Formula; Symmetry; Method; D(E) averaged from about 0.2 eV below to about 0.2 eV above E_F [states/eV per atom]
rhombohedral ordered Sn0.25Ge0.75; R-3m; r2SCAN+SOC; 0.028